Calculated properties

Formula & Symmetry & System & expt. & Method & Remark & Result \\
\hline
In2Al5Sb6As & R3m, #160 & - & - & r²SCAN & - & V/N 30.1 A^3/atom \\
CsHBr2 & I4/mcm & +2.25% shear strain between [110] and [001] & - & HSE06+BSE & - & Eb^exc of the direct-exciton ground state 0.842 eV; real part of the complex refractive index at 589 nm with excitonic effects 1.853 \\
Pd2AuNiSn4 & P-3m1, #164 & - & - & LAK & - & DOS near EF (about ±0.2 eV) 0.402 states/eV per atom \\
C10H8N2S & P-1, #2 & - & - & r2SCAN+D3(BJ)-ATM & - & mh* (harmonic average over directions) 3.366 m₀ \\
ordered Ba0.5Ca0.5Cu4As2 & C2/m, #12 & - & - & MACE-MPA-0 (machine-learned potential) & without LO-TO splitting & top zone-centre optical mode 222 cm⁻¹ \\
Cr3Si-type Mo3Al & - & +2.25% (111) biaxial strain & - & GGA-PBEsol & - & E_strain 17.90 meV/atom; mean in-plane stress (negative in compression) 8.451 GPa \\
BaHfAs2O8 & P-3m1 & - & - & MACE-MPA-0+D3(BJ) (machine-learned potential) & - & V/N 16.5 A^3/atom \\
Ga2TaPO8 & Cmmm, #65 & 6 GPa & - & HSE06 & - & calculated minimum direct band gap 3.293 eV \\
TaAsSe & P4/nmm, #129 & - & - & r²SCAN & - & lattice parameter a 3.886 Å; lattice constant c 7.408 Å; crystallographic density Dx 9.939 g/cc; mean nearest-neighbour (NN) spacing 2.711 Å \\
ZrNbHg6 & Amm2, #38 & - & - & SOGGA & doubtful: it includes the strain energy of another functional's geometry & E_f -0.05 eV/atom \\
La2Ru3CoZn4 & P-4m2, #115 & - & - & GGA-PBEsol & without LO-TO splitting & top zone-centre optical mode 279 cm⁻¹ \\
Cu5SnSi & P4/mmm, #123 & uniaxial strain ∥ [110]: -3% & - & MS1 & - & DOS near EF (about ±0.2 eV) 0.277 states/eV per atom \\
Al2TiO5 & Pnnm & +3% biaxial strain in the (010) plane, other dimensions held & - & r²SCAN & doubtful & mh* (harmonic average over directions) 4.285 m₀ \\
NbMoSi2C4 & P3m1, #156 & P3m1-type order, 30% pairs of dissimilar atoms & - & GGA-PBEsol & - & E_f 0.18 eV/atom \\
ScFeO3 & R-3c, #167 & - & - & r²SCAN & - & V/N 10.7 A^3/atom \\
γ′-trinickel aluminide & Pm-3m, #221 & - & saturation moment per atom = 0.0575 μB (L12) & GGA-PBEsol & - & magnetic moment per atom 0.17 μB/atom \\